compound & space group & observed & method & formation energy [eV per atom] \\
\hline
tetragonal potassium nitrate & I4cm & KNO3 (Pnma): formation enthalpy = -494.63 kJ/mol (298.15 K) & DFT-PBE & -0.98 \\